First-principles data

Task: estimate the DFT-r2SCAN result for rhombohedral CuCNO in #160.
Answer: computed minimum vertical band gap 2.422 eV

Task: estimate the DFT-PBEsol result for cubic Si5C3 in #215.
Answer: computed energy gap 0.00 eV

Q: What does DFT-PBE give for Cd5Hg3S7Se in R3m?
A: The lattice parameter along the a axis is 4.237 Å, the lattice parameter c is 83.04 Å, the volumetric mass density is 5.661 g cm⁻³, the nearest-neighbor distance averaged over all atoms is 2.586 Å, the shortest S nearest-neighbour distance is 2.573 Å and the longest S bond length in the first coordination shell is 2.601 Å.

Q: What does LAK give for VTiSi2 in Cmmm (remark: doubtful)?
A: The Fermi velocity averaged over the Fermi surface is 3.817 10⁵ m/s.

Q: What does DFT-PBE give for tetragonal Ti2MgSrO6 in #107 (remark: doubtful)?
A: The hole effective mass mh* harmonically averaged over directions is 1.476 mₑ.

Task: estimate the DFT-PBEsol result for InAlO3 in P63/mmc (at 1.5 GPa).
Answer: hole effective mass mh* harmonically averaged over directions 1.447 mₑ

Task: estimate the DFT-PBEsol result for tetragonal Sn2Pd2Eu in #129 (+0.75% equibiaxial strain in (100)).
Answer: mean atomic volume 22.1 Å³ per atom

Q: What does DFT-PBEsol give for tetragonal Mn in #139?
A: The net magnetization is 0.00 μ_B/atom.

Task: estimate the DFT (LDA) result for hexagonal ordered Ge2Al0.5In0.5N in #187.
Answer: mean atomic volume 16.4 Å³ per atom

Task: estimate the PET-OMat-S (machine-learned potential) result for hexagonal Co6Ge2Si in #174.
Answer: minimum optical phonon frequency ω_min at the Γ point (imaginary modes negative) 86.01 1/cm

Q: What does AM05 give for monoclinic ordered In0.625Ga0.375Te in #5?
A: The formation energy from the elements is -0.25 eV per atom.

Q: What does PET-OMat-S (machine-learned potential) give for orthorhombic W5Hf3N8 in #25?
A: The mean atomic volume is 10.7 Å³ per atom.

Q: What does Stillinger-Weber (force field) give for trigonal ordered Hg0.5Zn0.5S0.5Se0.5 in #156?
A: The bulk modulus B is 71 GPa.

Q: What does DFT-HSE06 give for rhombohedral Fe2BiTiO6 in #146 (remark: not the ground state)?
A: The net magnetization is 0.90 μ_B/atom.

Task: estimate the DFT-PBE result for monoclinic Nb3AsP2 in #8 (+2.25% equibiaxial strain in (001)).
Answer: mean density of states in a window of roughly ±0.4 eV centred on EF 0.304 states/eV per atom, elastic strain energy 14.73 meV atom⁻¹ and mean in-plane stress (negative in compression) 6.427 GPa

Q: What does DFT-r2SCAN give for trigonal Ga6P5As in #156?
A: The computed energy gap is 1.67 eV.

Task: estimate the DFT-PBEsol result for tetragonal In3Ca2As3 in #99 (uniaxial [110] strain of -1%).
Answer: average transverse strain 0.314 %

Task: estimate the PET-OMat-S (machine-learned potential) result for Hf2NbMoC4 in R3m (remark: without LO-TO splitting).
Answer: top zone-centre optical mode 681 1/cm

Task: estimate the HSE06@PBE result for CdGeP2 chalcopyrite (+1.5% [100] uniaxial strain, lateral dimensions fixed).
Answer: computed minimum vertical band gap 1.432 eV
Experiment gives unstrained CdGeP2 (chalcopyrite, I-42d) a band gap of 1.72 eV.

Task: estimate the DFT-PBEsol result for trigonal ordered Ga0.5Al0.5P in #156 (constrained to the GaAlAs2 lattice).
Answer: nearest-neighbor distance averaged over all atoms 2.450 Å and mean bond length between the P site and its 4 nearest neighbours 2.455 Å

Q: What does DFT-PBE give for W2GeSiO8 in Pmmm (+2.25% shear strain between [001] and [100])?
A: The nearest-neighbor distance averaged over all atoms is 1.893 Å, the shortest O nearest-neighbour distance is 1.829 Å and the longest O bond length in the first coordination shell is 2.023 Å.

Task: estimate the DFT-PBE result for NiAs-type MoN (+0.75% equibiaxial strain in (0001)).
Answer: mean density of states in a window of roughly ±0.2 eV centred on EF 0.490 states/eV per atom, Fermi velocity averaged over the Fermi surface 6.762 10⁵ m/s, elastic strain energy 2.289 meV atom⁻¹ and mean in-plane stress (negative in compression) 4.753 GPa

Q: What does PET-MAD-S 1.6 (machine-learned potential) give for orthorhombic Al5InSb6 in #25?
A: The G_VRH is 25.04 GPa, the Hill-averaged Young's modulus is 64.25 GPa, the Poisson's ratio from the Hill-averaged bulk and shear moduli is 0.283, the theoretical Vickers hardness (Hv, empirical model) is 3.781 GPa, the longitudinal acoustic velocity (polycrystalline average) is 4.304 km s⁻¹ and the polycrystalline transverse sound velocity is 2.368 km s⁻¹.

Task: estimate the MACE-MPA-0 (machine-learned potential) result for monoclinic Al3CuNi2 in #6 ((100)-plane biaxial strain: +1.5%, cell clamped out of plane).
Answer: elastic strain energy 4.945 meV atom⁻¹ and mean in-plane stress (negative in compression) 3.919 GPa